Calculated properties

crystal & system & theory & remark & d(Sc–O) between the attacked and leaving atoms [Å] & r(Sc_attacked–O_molecule) [Å] & interatomic distance between the reacting molecule's O and the migrating H [Å] & interatomic distance between the departing O and the migrating H [Å] \\
\hline
amorphous-phase Sc2O3 & reaction Sc-O + H2O → Sc-OH + H-O of one molecule with one Sc-O bond, at one 2.31 Å bond picked as typical, with the attacked Sc bonded to 7 O, and the leaving O to 4 Sc at angles of 90°, 100° and 132° to the bond, at the transition state & r²SCAN+rVV10 & a learned potential made the glass; other bonds change too; a higher saddle may lie on the way & 2.58 & 2.71 & 1.00 & 1.64 \\